First-principles data

Y2Ge (space group P31m, no. 157), neutral V_Ge center (site 1 of 2), 27-atom cell; DFT (r2SCAN); mean outward relaxation of the nearest neighbours around the defect -0.010 Å; maximum change in position of a host atom 0.151 Å
LaIr2Ga2 (space group P4/nmm, no. 129), neutral Ir_La center, 30-atom cell; DFT (r2SCAN); mean outward relaxation of the nearest neighbours around the defect -0.054 Å; maximum change in position of a host atom 0.142 Å